Compound; Space group; Case; Theory; Remark; Result; experimental value
Cu2BeSiS4; I-42m; -; r2SCAN meta-GGA; -; "density 3.66 g/cm³; energy above competing phases 34 meV/atom; cohesive energy 4.20 eV/atom"; -
ScTiAs(001) surface; P4/nmm, no. 129; -; r2SCAN meta-GGA; -; surface energy 1.17 J/m2; -
B2 MgAu(111) surface; Pm-3m, no. 221; -; r2SCAN meta-GGA; -; work function 3.94 eV; -
Pt5InSi(113) surface; P4/mmm, no. 123; -; DFT (PBEsol); -; surface energy 1.85 J/m2; -
Sc3AlO6; R-3; (11-20) surface; r2SCAN meta-GGA; -; surface energy 1.65 J/m2; -
Mg2Co5GeB2; P4/mbm, no. 127; -; r2SCAN meta-GGA; -; "density 6.89 g/cm³; energy above competing phases 25 meV/atom; cohesive energy 4.53 eV/atom; states at Fermi level 0.26 per eV per atom"; -
Rb6Au2Se(015) surface; Immm, no. 71; -; r²SCAN+rVV10; -; surface energy 0.20 J/m2; -
RbNa2FeO3; Pnma, no. 62; -; r²SCAN+U, by a search for non-collinear orders; -; net moment with spins free to turn 0.00 μB per formula unit; -
CaFe4Al8; I4/mmm, no. 139; -; r2SCAN meta-GGA; -; net magnetic moment 0.60 μB/atom; -
CsAlS2; I4/mcm, no. 140; -; r2SCAN meta-GGA; -; bulk modulus 25 GPa; -
NaV4O8; Cm, no. 8; -; derived from the RPA on the spins' coupling (on r²SCAN+U's orbitals); too small to rank the orders; lead of the best antiparallel order over parallel spins by the RPA -1.8 meV per magnetic atom; -
InAlO3; P6_3/mmc, no. 194; -; G0W0@r²SCAN, before the exciton; -; calculated band gap by G0W0, before the exciton 4.83 eV; -
CsCuO; Cmcm; -; r2SCAN meta-GGA; -; bulk modulus 23 GPa; -
ScNiGa2; Cmcm, no. 63; -; r2SCAN meta-GGA; -; "density 6.60 g/cm³; energy above competing phases -44 meV/atom; cohesive energy 4.28 eV/atom; states at Fermi level 0.37 per eV per atom"; -
Cu2SiTe3; Cc, no. 9; -; r²SCAN+rVV10; -; bulk modulus 62 GPa; -
Ba(SCN)2; C2/c, no. 15; -; HSE06 hybrid DFT; -; calculated band gap 5.12 eV; -
Ti4AlN2(130) surface; Cmcm, no. 63; -; r2SCAN meta-GGA; -; surface energy 1.85 J/m2; -
ordered ZnSe0.8S0.2; R3m, no. 160; -; HSE06 hybrid DFT; -; volume 22.5 Å³/atom; -
ScIn(BO3)2; R-3, no. 148; -; G0W0@r²SCAN (with r²SCAN's spin-orbit coupling added); -; "calculated least direct gap by G0W0 with spin-orbit coupling 7.11 eV; calculated excess of the least direct gap over the band gap by G0W0 with spin-orbit coupling 0.31 eV"; -
B8O; Cm; -; r2SCAN meta-GGA; -; net magnetic moment 0.00 μB/atom; -
ZrTa2B6; P6/mmm, no. 191; temperature: 1600; PET-MAD corrected by r²SCAN, by classical dynamics; -; mean linear thermal expansion from 300 K to 1600 K in dynamics under a potential corrected by DFT 9.0 10⁻⁶/K; -
LaRuSn2; Cmcm, no. 63; -; r2SCAN meta-GGA; -; bulk modulus 92 GPa; -
α-SrSi2; -; -; r2SCAN meta-GGA; -; bulk modulus 63 GPa; bulk modulus = 50.3 GPa (SrSi2 type)
FeNiSi(112) surface; Pnma, no. 62; -; r2SCAN meta-GGA; -; surface energy 2.00 J/m2; -
MgPt3O6; Cmmm, no. 65; -; HSE06 hybrid DFT; -; calculated band gap 1.33 eV; -
YTaN2; Pnma, no. 62; -; r2SCAN meta-GGA; -; net magnetic moment 0.00 μB/atom; -
TlAuS2; P4/mbm; -; HSE06 hybrid DFT; -; volume 25.9 Å³/atom; -
NdCo9Ga4; I4/mcm, no. 140; -; r2SCAN meta-GGA; "4f moments left out; the magnetic order is undecided"; net magnetic moment 0.98 μB/atom; -
Ba2LaFe3O9; P4/mmm, no. 123; double counting: following, kelvin: 600; PBEsol+DMFT at 600 K, paramagnetic; -; "paramagnet's gap by DMFT 0.0 eV; paramagnet's largest lasting local moment along one axis by DMFT 4.28 μB; largest instantaneous local moment along one axis by DMFT 4.36 μB"; -
In3CrO6; Ia-3, no. 206; -; r2SCAN meta-GGA; -; volume 12.3 Å³/atom; -
Nb5N6(11-20) surface; P6_3/mcm, no. 193; -; r2SCAN meta-GGA; -; surface energy 2.25 J/m2; -
ordered Ga0.75Al0.25Se; P6_3mc, no. 186; light: 405, lifetime: 1, gap: G0W0, bands: semilocal; a photovoltaic cell's simulation (drift-diffusion, with G0W0's gap and AMSET on r²SCAN's bands); -; "cell efficiency under the laser at 405 nm 44.3 %; open-circuit voltage under the laser at 405 nm 1.76 V; short-circuit current per watt under the laser at 405 nm 301 mA/W; fill factor under the laser at 405 nm 84 %"; -